PBEsol+D3(BJ) gives Li5PO5 (C2/m) (remark: doubtful: it includes the strain energy of another functional's geometry) a formation enthalpy of -2.1 eV per atom. HSE predicts that calcium arsenide (CaAs) (P63/mmc) (started as NiAs type) (remark: doubtful: it includes the strain energy of another functional's geometry) has a formation enthalpy of -0.8 eV per atom. optB86b-vdW gives Zr3TiC2Sn2 (P3m1) (+2.4% uniaxial strain along [11-20]) a computed Eg of 0.0 eV. GAM predicts that ZnTiLa2Sb2O2 (P-4m2) has a V/N of 22 Å³ per atom.